First-principles data

CH2CNH* → CH2CN* + H* on the Al-terminated NiAl(100) surface | r2SCAN+rVV10//rev-vdW-DF2 (remark: not checked against measurements) | reaction energy with each species adsorbed separately: -0.20 eV
hydrogenated amorphous silicon carbonitride (a-SiCN:H, 21 at.% H, Si46N32C26H28 cell), reaction Si-C + HCl → Si-Cl + H-C of one molecule with one Si-C bond, at one 1.96 Å bond picked for a low transition state and as typical, with the attacked Si bonded to 2 N and 2 C, and the leaving C to 1 H and 3 Si at angles of 106°, 114° and 120° to the bond | PBE0-D3(BJ) on r2SCAN+rVV10 geometries (remark: barely checked against measurements; the glass is a bond-switching model; this glass's gap and easiest reactions may be those of defects; probably about 0.2 eV too low, to judge by coupled cluster on molecules) | energy of the activated complex relative to the free gas and the bare glass: 0.49 eV | reaction barrier measured from the molecule's most stable state beside the bond: 1.07 eV
c-boron nitride, magnesium–vacancy complex (Mg_{B}–V_{N}), charge -1, spin 1/2, about Cs symmetry, nucleus: B with 3 N at 1.54 to 1.55 Å, with the most spin | DD-PBE0 on HSE06 geometries | a_iso(¹¹B): 247 MHz | axial part b of the boron-11 hyperfine tensor (where A∥ = a + 2b): 39.2 MHz | e²qQ/h for ¹¹B: -1.02 MHz | spin-up minus spin-down electron count in the atom's Voronoi cell: 0.522 electrons
reaction SiH3N(CH3)2* → N(CH3)2* + SiH3* on Ru/Si-terminated CsCl-type RuSi(110) precovered with 6.2 CO per nm², surface cell area 0.97 nm² | optB88-vdW//rev-vdW-DF2 (remark: the same calculation in rev-vdW-DF2 missed its lab check on clean surfaces' barriers; the surface itself rearranges; an adsorbed state may be short-lived; no saddle was found on the path) | barrier along the proposed path, relative to the adsorbed reactant: 0.60 eV
amorphous oxide of In and Ga in the atomic ratio 1:2, O atom (bonded to 2 In and 1 Ga; 2.63 Å from the defect) at an O vacancy (charge 0; the missing O was bonded to 1 In and 2 Ga; nearest metals Ga at 1.6 Å, In at 1.7 Å, Ga at 1.9 Å, Ga at 3.0 Å and Ga at 3.4 Å) | HSE06 on r2SCAN geometries (remark: such values missed their lab check; a learned potential made the glass) | ¹⁷O quadrupolar coupling constant C_Q: 5.78 MHz
elementary step SiH2Cl2* → SiHCl2* + H* on the Si termination of Mo3Si(110) at 14.8 nm⁻² F precoverage, surface cell area 1.35 nm² | harmonic transition-state theory on optB88-vdW//rev-vdW-DF2 (remark: the same calculation in rev-vdW-DF2 missed its lab check on clean surfaces' barriers; the layer has a lower arrangement that the search missed; the surface itself rearranges; counts from the reactant's rearranged layer; may include a further rebuilding of the surface) | base-10 logarithm of the reaction probability per incident gas molecule at 300 °C, if not blocked by the layer: -14.1
otherwise H-terminated Si(001)-2×1, band of the antisymmetric deformation of SiH3 bonded to Ge (2 modes per cell) at the reacting site after the step SiH3CH3(g) → SiH3* + CH3* (at the two atoms of one dimer (bare Si and bare Ge)), cell area 2.4 nm² | PBEsol (remark: the product may have lower forms) | intensity-weighted mean harmonic frequency: 889 cm⁻¹
amorphous InGaZnO_x (In/Ga/Zn molar ratio 1/2/1), In atom (bonded to 6 O at 2.07 to 2.38 Å), quenched structure 6, no defects | LAK on r2SCAN geometries (remark: such values missed their lab check, which had only other elements; a learned potential made the glass) | C_Q(¹¹⁵In): -215 MHz